Relaxed structures from a DFT study of an O vacancy near the interface of HfO2 on Ga-terminated GaAs(001)

They can include metastable forms and reference structures, such as a clean host or a free molecule. Learned potentials proposed many of the starting structures, and made any amorphous part.

A reaction's end (As40Ga48H4Hf38O86), relaxed in r2SCAN:
216
Lattice="11.3358 0 0 0 11.3358 0 0.2078 -0.655 27.7449" pbc="T T T"
Ga 8.308 0.363 0.242
Ga 5.523 8.315 0.246
Ga 3.373 10.861 0.216
Ga 5.922 2.681 0.434
Ga 11.074 3.052 0.379
Ga 2.531 5.535 0.459
Ga 0.411 8.157 0.587
Ga 8.691 5.582 0.773
As 7.2 9.778 1.54
As 4.353 1.285 1.658
As 9.944 1.374 1.751
As 4.219 6.879 1.752
As 1.676 9.826 1.764
As 1.357 4.064 1.898
As 7.161 4.15 1.935
As 10.13 7.039 2.011
Ga 0.127 11.247 3.097
Ga 5.807 11.176 3.077
Ga 2.928 2.66 3.164
Ga 5.704 5.596 3.23
Ga 2.918 8.342 3.247
Ga 8.596 8.526 3.179
Ga 8.593 2.72 3.292
Ga 0.11 5.551 3.395
As 1.5 1.286 4.589
As 7.159 1.26 4.604
As 4.314 4.127 4.604
As 7.171 7.038 4.575
As 4.368 9.809 4.568
As 10.045 9.879 4.598
As 9.981 4.133 4.712
As 1.545 6.977 4.726
Ga 2.926 -0.135 6.004
Ga 8.607 -0.085 6.046
Ga 0.103 2.703 6.05
Ga 5.76 2.715 6.011
Ga 8.546 5.597 6.043
Ga 5.763 8.42 6.022
Ga 2.953 5.543 6.094
Ga 0.084 8.422 6.052
As 4.337 1.303 7.409
As 9.989 6.994 7.44
As 7.169 9.829 7.437
As 10.02 1.318 7.48
As 1.512 4.117 7.452
As 7.154 4.154 7.461
As 4.369 6.997 7.469
As 1.51 9.822 7.474
Ga 2.959 2.724 8.845
Ga 0.07 5.537 8.831
Ga 8.571 8.412 8.844
Ga 0.085 -0.105 8.909
Ga 5.74 -0.092 8.854
Ga 8.604 2.751 8.889
Ga 5.762 5.585 8.905
Ga 2.93 8.397 8.898
As 1.499 6.908 10.24
As 1.565 1.33 10.266
As 7.161 1.32 10.265
As 4.327 4.153 10.289
As 10.023 4.168 10.325
As 7.184 7.023 10.298
As 4.345 9.844 10.309
As 9.945 9.815 10.271
Ga 11.365 8.311 11.572
Ga 2.919 -0.076 11.745
Ga 8.492 -0.131 11.733
Ga 0.193 2.748 11.684
Ga 5.766 2.748 11.679
Ga 2.889 5.528 11.742
Ga 8.606 5.634 11.72
Ga 5.8 8.472 11.736
As 1.408 9.732 12.926
As 10.112 1.274 12.972
As 4.335 7.022 13.043
As 7.166 4.229 13.112
As 4.37 1.397 13.161
As 9.956 7.055 13.174
As 1.502 4.122 13.267
As 7.116 9.827 13.286
Ga 8.615 2.647 14.22
Ga 10.851 10.595 14.202
Ga 2.754 8.316 14.362
Ga 5.574 5.513 14.472
Ga 0.246 5.855 14.492
Ga 6.032 0.356 14.633
Ga 3.262 3.013 14.633
Ga 8.944 8.737 14.748
O 7.626 1.269 14.909
O 1.629 6.982 15.074
O 4.289 4.414 15.312
H 3.335 9.237 15.459
O 0.473 -0.197 15.753
O 8.994 3.046 16.042
H 7.482 10.321 15.984
O 3.099 2.049 16.16
O 5.944 6.099 16.193
H 6.814 10.041 16.162
O 11.052 5.509 16.284
O 5.808 0.933 16.443
O 8.247 7.88 16.365
O 10.867 8.215 16.465
O 5.425 9.073 16.861
Hf 1.64 0.917 16.965
Hf 7.827 1.527 17.002
O 0.725 2.755 17.095
Hf 1.407 7.014 17.125
Hf 10.532 10.199 17.108
O 3.307 -0.22 17.152
O 8.887 -0.076 17.164
O 3.447 7.262 17.223
Hf 10.394 3.848 17.272
Hf 4.222 5.257 17.261
Hf 6.399 7.563 17.505
O 2.182 5.123 17.591
O 1.649 9.001 17.794
Hf 4.537 1.393 17.939
Hf 9.704 7.324 17.86
Hf 3.743 9.329 17.92
O 11.445 0.282 18.254
O 4.077 3.481 18.265
O 9.24 5.324 18.311
O 6.546 1.973 18.637
O 9.164 2.365 18.573
O 5.35 6.059 18.72
Hf 1.979 3.546 18.834
O 0.196 6.94 18.827
O 10.286 9.138 18.816
O 2.474 1.533 18.913
O 7.916 7.795 18.91
O 4.908 -0.164 19.175
O 11.264 3.857 19.182
O 5.021 8.445 19.378
Hf 0.895 8.924 19.705
Hf 10.596 1.148 19.876
O 2.72 10.052 20.03
O 2.518 7.331 20.081
Hf 9.624 4.701 20.19
Hf 7.65 2.121 20.302
O 8.828 0.449 20.427
Hf 4.521 6.748 20.549
O 2.297 4.588 20.56
O 0.221 10.729 20.688
O 7.718 4.112 20.84
Hf 4.894 9.985 20.8
Hf 7.935 8.041 20.857
Hf 2.297 0.409 21.143
O 0.811 1.875 21.058
O 9.736 2.744 21.096
O 9.267 6.527 21.105
O 5.051 4.743 21.306
O 6.785 9.689 21.302
O 6.447 6.803 21.358
O 11.159 5.081 21.538
Hf 1.459 6.366 21.526
O 0.435 8.144 21.549
O 9.252 9.389 21.648
O 3.495 2.16 21.686
O 6.724 1.149 21.806
O 4.382 8.346 21.967
O 4.144 -0.09 22.145
Hf 3.412 4.041 22.213
Hf 8.083 -0.38 22.285
Hf 6.692 4.955 22.441
O 3.247 6.201 22.441
Hf 11.268 3.127 22.461
Hf 11.073 9.854 22.644
O 1.629 10.736 22.758
Hf 10.044 6.32 23.093
O 9.911 0.189 23.162
O 1.65 3.893 23.214
O 7.987 6.271 23.343
Hf 4.728 1.453 23.381
O 9.916 4.248 23.549
O 0.692 6.415 23.545
O 6.384 3.054 23.563
O 10.113 8.32 23.751
Hf 4.165 7.64 23.86
O 0.355 1.968 24.025
O 5.577 5.643 24.055
O 7.667 10.273 24.098
O 3.927 3.406 24.183
O 4.362 9.776 24.436
O 2.998 1.106 24.496
O 2.306 8.296 24.543
O 6.047 8.005 24.575
Hf 2.427 10.384 24.709
O 5.903 0.716 24.838
O 11.512 10.228 24.785
Hf 1.939 2.92 25.078
Hf 10.569 0.712 25.158
O 3.354 6.128 25.241
O 9.151 2.16 25.308
Hf 7.141 2.359 25.329
O 9.635 6.286 25.299
Hf 7.404 6.535 25.299
Hf 6.173 9.864 25.308
Hf 1.408 6.568 25.432
O 7.766 4.397 25.514
Hf 9.864 4.256 25.579
O 0.624 4.564 25.581
Hf 9.906 8.792 25.649
Hf 4.762 4.699 25.69
O 7.995 8.352 26.137
O 0.528 1.793 26.46
O 9.583 10.677 26.477
O 5.74 3.066 26.643
O 11.437 7.918 26.563
O 2.486 10.632 26.624
O 3.103 3.869 26.651
O 5.861 6.234 26.699
O 7.311 0.919 27.203
O 5.087 9.26 27.175
H 8.241 5.907 27.486
O 1.774 6.291 27.528
O 10.04 3.73 27.581

A reaction's end (As40Ga48H4Hf38O86), relaxed in r2SCAN:
216
Lattice="11.3358 0 0 0 11.3358 0 0.2078 -0.655 27.7449" pbc="T T T"
Ga 8.312 0.371 0.248
Ga 5.532 8.318 0.239
Ga 3.383 10.873 0.212
Ga 5.933 2.698 0.447
Ga 11.082 3.06 0.377
Ga 2.535 5.544 0.457
Ga 0.425 8.172 0.581
Ga 8.707 5.599 0.777
As 7.209 9.791 1.544
As 4.367 1.299 1.661
As 9.957 1.389 1.752
As 4.231 6.892 1.752
As 1.696 9.842 1.76
As 1.366 4.078 1.901
As 7.179 4.17 1.942
As 10.147 7.059 2.012
Ga 0.158 -0.058 3.089
Ga 5.829 11.2 3.083
Ga 2.95 2.685 3.165
Ga 5.729 5.625 3.232
Ga 2.945 8.368 3.248
Ga 8.62 8.553 3.18
Ga 8.619 2.747 3.296
Ga 0.133 5.578 3.398
As 1.529 1.315 4.596
As 7.188 1.288 4.607
As 4.341 4.155 4.602
As 7.199 7.066 4.579
As 4.396 9.835 4.577
As 10.083 9.913 4.585
As 10.008 4.163 4.72
As 1.571 7.008 4.728
Ga 2.962 -0.101 6.013
Ga 8.661 -0.046 6.037
Ga 5.794 2.754 6.009
Ga 0.119 8.47 6.048
Ga 5.805 8.456 6.031
Ga 0.14 2.742 6.057
Ga 2.991 5.58 6.089
Ga 8.58 5.634 6.054
As 4.386 1.338 7.412
As 10.024 7.053 7.437
As 7.246 9.861 7.427
As 10.058 1.359 7.49
As 1.551 4.166 7.453
As 7.189 4.188 7.469
As 4.406 7.032 7.47
As 1.543 9.86 7.485
Ga 5.843 -0.041 8.825
Ga 3.005 2.769 8.835
Ga 0.121 5.619 8.814
Ga 0.125 -0.057 8.925
Ga 8.642 2.791 8.904
Ga 5.805 5.63 8.91
Ga 2.971 8.434 8.9
Ga 8.627 8.459 8.879
As 4.458 9.877 10.242
As 7.23 1.343 10.301
As 1.612 1.387 10.262
As 4.373 4.194 10.287
As 10.053 4.271 10.287
As 1.532 6.968 10.267
As 7.222 7.069 10.322
As 9.998 9.868 10.322
Ga 3.096 -0.001 11.639
Ga 0.234 2.882 11.611
Ga 0.108 8.412 11.647
Ga 5.831 2.803 11.671
Ga 2.934 5.568 11.736
Ga 8.562 -0.109 11.831
Ga 8.654 5.695 11.751
Ga 5.815 8.498 11.756
As 1.717 9.78 12.844
As 10.161 1.46 12.914
As 4.44 1.44 13.135
As 7.212 4.264 13.135
As 4.385 7.017 13.073
As 1.538 4.173 13.243
As 9.991 7.121 13.227
As 7.112 9.813 13.361
H 10.13 9.884 13.595
Ga 11.267 10.904 13.912
Ga 8.615 2.663 14.265
Ga 2.834 8.302 14.415
Ga 5.575 5.473 14.505
Ga 0.268 5.867 14.503
Ga 6.035 0.346 14.635
Ga 3.241 2.984 14.609
O 7.637 1.255 14.916
Ga 8.665 8.478 14.868
O 1.618 7.035 15.091
O 4.271 4.367 15.31
H 9.215 9.856 15.44
H 3.378 9.227 15.526
O 0.337 -0.225 15.722
O 3.028 1.974 16.097
O 8.987 3.012 16.08
O 5.886 6.043 16.235
O 11.08 5.463 16.276
O 5.782 0.869 16.432
O 8.14 7.608 16.451
O 10.784 8.168 16.494
O 5.487 9.067 16.854
Hf 1.564 0.87 16.953
Hf 7.772 1.488 17.031
O 3.245 -0.254 17.119
O 0.71 2.729 17.093
Hf 1.392 6.992 17.148
Hf 10.368 10.167 17.067
O 3.453 7.221 17.214
O 8.671 -0.174 17.274
Hf 10.384 3.835 17.274
Hf 4.188 5.205 17.268
O 2.153 5.096 17.622
Hf 6.339 7.51 17.573
O 1.658 8.958 17.793
Hf 4.481 1.33 17.909
Hf 9.672 7.296 17.929
Hf 3.771 9.309 17.864
O 11.317 0.279 18.195
O 4.022 3.404 18.238
O 9.236 5.285 18.328
O 6.476 1.929 18.649
O 9.1 2.339 18.6
Hf 1.947 3.497 18.845
O 5.296 5.975 18.756
O 10.259 9.133 18.812
O 2.414 1.469 18.896
O 0.179 6.915 18.853
O 7.879 7.785 18.962
O 4.863 -0.25 19.112
O 11.23 3.79 19.191
O 5 8.39 19.361
Hf 0.877 8.922 19.688
Hf 10.56 1.136 19.87
O 2.69 10.031 20.048
O 2.499 7.306 20.073
Hf 9.598 4.659 20.205
Hf 7.606 2.098 20.298
O 8.797 0.437 20.447
O 2.277 4.566 20.553
Hf 4.481 6.704 20.554
O 0.199 10.727 20.671
O 7.687 4.087 20.839
Hf 4.851 9.944 20.784
Hf 7.896 8.012 20.906
O 0.789 1.867 21.049
Hf 2.268 0.39 21.144
O 9.707 2.719 21.12
O 9.25 6.5 21.101
O 5.03 4.702 21.323
O 6.744 9.671 21.32
O 6.4 6.775 21.375
O 11.143 5.053 21.536
Hf 1.431 6.354 21.508
O 0.418 8.14 21.537
O 3.47 2.141 21.679
O 9.223 9.374 21.657
O 6.681 1.131 21.817
O 4.345 8.326 21.959
O 4.133 -0.106 22.121
Hf 3.379 4.018 22.215
Hf 8.054 -0.395 22.288
Hf 6.671 4.931 22.448
O 3.221 6.18 22.431
Hf 11.248 3.1 22.466
Hf 11.051 9.841 22.64
O 1.606 10.722 22.758
Hf 10.031 6.301 23.091
O 9.891 0.177 23.165
O 1.628 3.872 23.225
O 7.972 6.268 23.332
Hf 4.731 1.435 23.362
O 0.679 6.405 23.535
O 6.379 3.038 23.568
O 9.903 4.236 23.554
O 10.103 8.306 23.75
Hf 4.146 7.626 23.853
O 0.35 1.942 24.026
O 5.569 5.631 24.06
O 7.666 10.262 24.111
O 3.92 3.389 24.18
O 4.346 9.765 24.423
O 2.992 1.091 24.482
O 2.294 8.285 24.544
O 6.032 7.995 24.563
Hf 2.414 10.376 24.705
O 5.892 0.705 24.838
O 11.497 10.215 24.786
Hf 1.931 2.9 25.079
Hf 10.555 0.699 25.157
O 3.339 6.112 25.228
O 9.144 2.155 25.313
Hf 7.132 2.347 25.337
O 9.622 6.279 25.293
Hf 7.39 6.526 25.292
Hf 6.156 9.851 25.3
Hf 1.394 6.555 25.425
O 7.756 4.391 25.515
Hf 9.853 4.25 25.583
O 0.613 4.557 25.583
Hf 9.891 8.781 25.647
Hf 4.75 4.687 25.688
O 7.978 8.339 26.136
O 0.524 1.787 26.46
O 9.576 10.666 26.483
O 5.734 3.064 26.648
O 11.425 7.909 26.561
O 2.492 10.631 26.62
O 3.094 3.864 26.653
O 5.851 6.231 26.697
O 7.321 0.938 27.213
O 5.096 9.267 27.172
H 8.249 5.914 27.486
O 1.783 6.301 27.523
O 10.045 3.737 27.586

A reaction's end (As40Ga48H4Hf38O86), relaxed in r2SCAN:
216
Lattice="11.3358 0 0 0 11.3358 0 0.2078 -0.655 27.7449" pbc="T T T"
Ga 8.305 0.379 0.236
Ga 5.51 8.335 0.244
Ga 3.367 10.885 0.209
Ga 5.919 2.706 0.446
Ga 11.063 3.067 0.372
Ga 2.514 5.56 0.464
Ga 0.404 8.189 0.577
Ga 8.688 5.605 0.78
As 7.194 9.8 1.546
As 4.349 1.308 1.665
As 9.939 1.395 1.754
As 4.211 6.903 1.762
As 1.674 9.854 1.765
As 1.345 4.086 1.905
As 7.159 4.178 1.947
As 10.13 7.067 2.014
Ga 0.133 -0.055 3.1
Ga 5.807 11.204 3.086
Ga 2.927 2.69 3.171
Ga 5.705 5.628 3.242
Ga 8.599 8.553 3.187
Ga 8.595 2.749 3.299
Ga 2.917 8.375 3.255
Ga 0.109 5.584 3.404
As 1.507 1.317 4.607
As 7.162 1.292 4.617
As 4.318 4.155 4.617
As 7.175 7.066 4.593
As 4.37 9.84 4.585
As 10.056 9.913 4.603
As 9.981 4.166 4.728
As 1.546 7.012 4.74
Ga 2.938 -0.099 6.029
Ga 5.767 2.749 6.03
Ga 5.771 8.453 6.038
Ga 8.62 -0.053 6.052
Ga 0.109 2.74 6.064
Ga 2.963 5.578 6.101
Ga 8.552 5.63 6.07
Ga 0.096 8.471 6.069
As 4.357 1.334 7.443
As 7.188 9.864 7.449
As 10.029 1.348 7.495
As 1.52 4.161 7.464
As 7.161 4.182 7.496
As 4.38 7.028 7.487
As 9.99 7.056 7.456
As 1.53 9.858 7.513
Ga 0.088 5.612 8.823
Ga 0.1 -0.055 8.938
Ga 5.78 -0.062 8.881
Ga 2.97 2.77 8.856
Ga 8.613 2.765 8.917
Ga 5.77 5.626 8.937
Ga 2.962 8.428 8.935
Ga 8.575 8.461 8.886
As 7.191 1.324 10.33
As 1.58 1.386 10.29
As 4.33 4.193 10.315
As 10.032 4.243 10.286
As 1.513 6.953 10.278
As 7.182 7.076 10.347
As 4.415 9.858 10.346
As 9.954 9.871 10.319
Ga 0.222 2.891 11.646
Ga 11.381 8.377 11.603
Ga 2.978 -0.041 11.715
Ga 5.769 2.774 11.692
Ga 8.604 5.646 11.716
Ga 2.913 5.578 11.786
Ga 8.548 -0.094 11.854
Ga 5.821 8.487 11.861
As 10.118 1.506 12.944
As 1.492 9.774 12.917
As 7.144 4.264 13.105
As 4.397 1.384 13.16
As 4.322 7.048 13.152
As 9.996 7.036 13.165
As 1.523 4.179 13.308
As 7.195 9.801 13.467
Ga 11.155 -0.324 14.084
Ga 8.582 2.756 14.306
Ga 5.545 5.457 14.524
Ga 2.745 8.368 14.468
H 9.791 10.291 14.548
Ga 3.234 2.95 14.641
Ga 0.274 5.905 14.576
Ga 6.05 0.35 14.652
O 7.639 1.294 14.883
Ga 8.758 8.314 14.873
O 1.551 7.127 15.227
O 4.261 4.332 15.318
H 3.379 9.291 15.529
O 0.548 -0.213 15.768
O 8.878 3.261 16.067
O 10.203 8.582 16.131
O 3.055 2.033 16.188
H 9.746 0.996 16.324
O 5.926 5.891 16.269
O 8.032 7.42 16.345
O 5.801 0.894 16.415
O 11.065 5.617 16.364
O 5.507 9.022 16.787
Hf 1.602 0.902 17.022
Hf 7.879 1.391 16.987
Hf 10.18 10.498 16.958
O 3.287 -0.231 17.128
O 0.703 2.766 17.153
O 3.62 7.117 17.21
Hf 10.351 3.871 17.289
Hf 4.289 5.07 17.327
Hf 1.604 6.879 17.272
O 8.277 10.851 17.315
Hf 6.318 7.444 17.533
O 2.244 5.005 17.682
Hf 9.652 7.411 17.773
O 1.781 8.883 17.753
Hf 3.847 9.337 17.836
Hf 4.551 1.317 17.919
O 11.315 0.315 18.228
O 9.258 5.371 18.336
O 4.072 3.336 18.364
O 6.535 1.898 18.632
O 9.15 2.333 18.564
O 10.307 9.221 18.612
O 0.157 7.039 18.724
O 5.371 5.919 18.796
Hf 1.936 3.451 18.937
O 7.919 7.805 18.87
O 2.428 1.435 18.981
O 4.898 -0.313 19.075
O 11.228 3.861 19.216
O 5.029 8.371 19.348
Hf 0.835 9.001 19.575
Hf 10.571 1.198 19.883
O 2.516 7.219 19.979
O 2.679 10.04 20.043
Hf 9.588 4.737 20.202
Hf 7.616 2.126 20.281
O 8.812 0.475 20.437
Hf 4.505 6.697 20.538
O 2.25 4.56 20.608
O 0.192 10.776 20.659
O 7.684 4.124 20.824
Hf 7.891 8.055 20.823
Hf 4.831 9.932 20.778
O 0.812 1.93 21.04
Hf 2.272 0.417 21.126
O 9.714 2.776 21.115
O 9.235 6.558 21.124
O 5.023 4.728 21.336
O 6.736 9.689 21.298
O 6.432 6.796 21.362
O 0.458 8.202 21.444
O 11.138 5.124 21.542
Hf 1.441 6.403 21.493
O 9.227 9.398 21.588
O 3.465 2.175 21.712
O 6.697 1.161 21.801
O 4.337 8.322 21.945
O 4.141 -0.08 22.09
Hf 8.05 -0.378 22.256
Hf 3.382 4.053 22.257
Hf 6.676 4.949 22.446
O 3.211 6.209 22.434
Hf 11.258 3.16 22.458
Hf 11.057 9.862 22.598
O 1.605 10.739 22.747
O 9.885 0.18 23.147
Hf 10.015 6.333 23.096
O 1.626 3.916 23.261
Hf 4.718 1.447 23.364
O 7.962 6.259 23.357
O 0.667 6.47 23.529
O 6.37 3.055 23.568
O 9.905 4.265 23.556
O 10.083 8.342 23.714
Hf 4.139 7.639 23.852
O 0.334 1.973 24.009
O 5.551 5.641 24.059
O 7.641 10.278 24.076
O 3.914 3.395 24.207
O 4.342 9.79 24.404
O 2.978 1.103 24.481
O 6.018 8.006 24.569
O 2.298 8.303 24.552
Hf 2.401 10.39 24.7
O 5.885 0.724 24.844
O 11.491 10.231 24.77
Hf 10.543 0.716 25.128
Hf 1.917 2.913 25.09
O 3.327 6.125 25.228
O 9.133 2.172 25.303
Hf 7.122 2.365 25.335
O 9.617 6.31 25.3
Hf 7.379 6.546 25.301
Hf 6.151 9.871 25.287
Hf 1.383 6.571 25.423
O 7.748 4.409 25.527
Hf 9.842 4.271 25.583
O 0.598 4.583 25.592
Hf 9.889 8.801 25.623
Hf 4.739 4.704 25.696
O 7.973 8.37 26.121
O 0.508 1.804 26.452
O 9.565 10.685 26.465
O 11.417 7.934 26.555
O 2.478 10.645 26.617
O 5.724 3.079 26.653
O 3.079 3.881 26.663
O 5.838 6.249 26.705
O 7.311 0.95 27.216
O 5.077 9.279 27.17
H 8.233 5.93 27.495
O 1.769 6.322 27.527
O 10.026 3.745 27.586

A reaction's end (As40Ga48H4Hf38O86), relaxed in r2SCAN:
216
Lattice="11.3358 0 0 0 11.3358 0 0.2078 -0.655 27.7449" pbc="T T T"
Ga 8.298 0.365 0.247
Ga 5.512 8.316 0.25
Ga 3.367 10.863 0.224
Ga 5.913 2.687 0.44
Ga 11.065 3.053 0.385
Ga 2.522 5.536 0.463
Ga 0.405 8.158 0.591
Ga 8.684 5.586 0.781
As 7.189 9.781 1.549
As 4.345 1.29 1.666
As 9.934 1.376 1.759
As 4.209 6.881 1.76
As 1.667 9.828 1.772
As 1.348 4.068 1.907
As 7.152 4.155 1.943
As 10.123 7.044 2.019
Ga 0.117 11.25 3.105
Ga 5.797 11.181 3.089
Ga 2.919 2.664 3.174
Ga 5.696 5.6 3.24
Ga 8.587 8.529 3.189
Ga 8.582 2.723 3.301
Ga 2.908 8.345 3.257
Ga 0.101 5.556 3.406
As 1.49 1.29 4.599
As 7.148 1.267 4.618
As 4.306 4.131 4.616
As 7.162 7.041 4.587
As 4.356 9.814 4.581
As 10.037 9.883 4.61
As 9.971 4.137 4.724
As 1.535 6.982 4.74
Ga 2.913 -0.131 6.019
Ga 5.749 2.722 6.03
Ga 5.753 8.424 6.032
Ga 8.598 -0.08 6.057
Ga 0.092 2.705 6.061
Ga 2.945 5.547 6.106
Ga 8.535 5.599 6.059
Ga 0.075 8.428 6.07
As 4.324 1.307 7.427
As 7.159 9.835 7.447
As 10.009 1.321 7.495
As 1.503 4.119 7.463
As 7.145 4.16 7.485
As 4.361 7.003 7.482
As 9.976 6.999 7.456
As 1.496 9.83 7.498
Ga 11.397 5.539 8.839
Ga 0.066 -0.097 8.938
Ga 5.732 -0.088 8.867
Ga 2.944 2.727 8.863
Ga 8.596 2.749 8.91
Ga 5.751 5.597 8.929
Ga 2.925 8.403 8.914
Ga 8.557 8.42 8.86
As 1.488 6.914 10.246
As 1.546 1.341 10.293
As 7.148 1.318 10.288
As 4.315 4.157 10.305
As 10.017 4.172 10.338
As 7.171 7.043 10.325
As 4.348 9.846 10.33
As 9.918 9.821 10.301
Ga 11.35 8.309 11.581
Ga 2.916 -0.072 11.75
Ga 0.176 2.762 11.721
Ga 5.761 2.757 11.696
Ga 2.875 5.537 11.749
Ga 8.604 5.644 11.724
Ga 8.459 -0.131 11.778
Ga 5.787 8.478 11.788
As 1.399 9.727 12.93
As 10.084 1.263 12.994
As 7.167 4.245 13.113
As 4.322 7.016 13.062
As 4.364 1.405 13.17
As 9.945 7.058 13.187
As 1.507 4.155 13.293
As 7.096 9.825 13.379
H 1.777 0.996 14.165
H 1.226 1.5 14.179
Ga 8.586 2.646 14.225
Ga 10.823 10.551 14.215
Ga 2.746 8.319 14.371
Ga 5.595 5.531 14.485
Ga 0.229 5.87 14.525
Ga 5.977 0.328 14.658
Ga 3.285 3.039 14.669
Ga 8.941 8.753 14.753
O 7.533 1.315 14.902
O 1.626 6.987 15.095
O 4.339 4.416 15.342
H 3.339 9.248 15.459
O 0.402 -0.263 15.79
O 8.979 3.003 16.046
O 3.111 2.076 16.206
O 5.973 6.138 16.195
O 11.003 5.523 16.306
O 8.274 7.938 16.377
O 5.78 0.844 16.466
O 10.895 8.222 16.489
O 5.493 9.166 16.827
Hf 1.579 0.926 16.943
Hf 7.775 1.473 16.992
O 0.709 2.78 17.031
O 3.247 -0.201 17.115
O 8.704 -0.213 17.071
Hf 1.442 7.043 17.144
Hf 10.429 10.188 17.123
O 3.498 7.28 17.205
Hf 10.36 3.831 17.266
Hf 4.251 5.281 17.277
Hf 6.417 7.628 17.482
O 2.2 5.144 17.585
O 1.7 8.994 17.824
Hf 4.486 1.403 17.917
Hf 9.732 7.295 17.857
Hf 3.797 9.378 17.876
O 11.345 0.318 18.216
O 4.068 3.494 18.289
O 9.235 5.304 18.322
O 6.505 1.956 18.628
O 9.126 2.318 18.561
O 5.374 6.073 18.727
Hf 1.975 3.562 18.815
O 0.212 6.931 18.837
O 10.289 9.124 18.831
O 2.413 1.538 18.889
O 7.933 7.777 18.898
O 4.846 -0.193 19.126
O 11.241 3.795 19.175
O 5.03 8.456 19.354
Hf 0.913 8.933 19.709
Hf 10.592 1.171 19.888
O 2.525 7.325 20.083
O 2.709 10.058 20.073
Hf 9.615 4.695 20.201
Hf 7.63 2.119 20.279
O 8.824 0.455 20.427
Hf 4.529 6.756 20.537
O 2.279 4.582 20.554
O 0.22 10.743 20.679
O 7.703 4.11 20.829
Hf 7.933 8.046 20.84
Hf 4.876 9.989 20.79
O 0.8 1.876 21.089
O 9.722 2.751 21.105
O 9.26 6.526 21.111
Hf 2.282 0.41 21.169
O 5.041 4.753 21.305
O 6.781 9.7 21.265
O 6.45 6.811 21.36
O 11.155 5.078 21.536
Hf 1.454 6.37 21.521
O 0.44 8.153 21.552
O 9.246 9.391 21.644
O 3.492 2.162 21.685
O 6.708 1.151 21.79
O 4.384 8.352 21.958
O 4.145 -0.086 22.147
Hf 3.4 4.043 22.206
Hf 8.069 -0.377 22.272
Hf 6.685 4.958 22.438
O 3.238 6.204 22.441
Hf 11.259 3.131 22.473
Hf 11.059 9.857 22.644
O 1.614 10.74 22.774
Hf 10.035 6.322 23.096
O 9.896 0.189 23.167
O 1.645 3.893 23.219
O 7.98 6.265 23.349
Hf 4.728 1.458 23.382
O 0.683 6.416 23.545
O 6.383 3.052 23.563
O 9.905 4.255 23.557
O 10.103 8.323 23.751
Hf 4.152 7.642 23.854
O 0.345 1.971 24.035
O 5.573 5.639 24.056
O 7.64 10.268 24.077
O 3.921 3.408 24.181
O 4.35 9.777 24.436
O 2.992 1.108 24.497
O 2.296 8.298 24.543
O 6.03 8.001 24.577
Hf 2.419 10.386 24.719
O 5.897 0.72 24.842
O 11.498 10.227 24.792
Hf 1.934 2.919 25.081
Hf 10.559 0.713 25.163
O 3.346 6.132 25.239
O 9.144 2.164 25.315
Hf 7.134 2.362 25.334
O 9.626 6.294 25.306
Hf 7.393 6.537 25.3
Hf 6.165 9.86 25.305
Hf 1.399 6.568 25.433
O 7.758 4.4 25.523
Hf 9.855 4.262 25.587
O 0.615 4.567 25.585
Hf 4.753 4.702 25.69
Hf 9.899 8.79 25.651
O 7.98 8.36 26.132
O 0.52 1.792 26.469
O 9.566 10.677 26.478
O 5.73 3.069 26.646
O 11.43 7.919 26.568
O 2.478 10.634 26.633
O 3.094 3.872 26.654
O 5.851 6.235 26.704
O 7.304 0.927 27.211
O 5.077 9.261 27.18
H 8.235 5.912 27.495
O 1.768 6.293 27.531
O 10.034 3.735 27.588
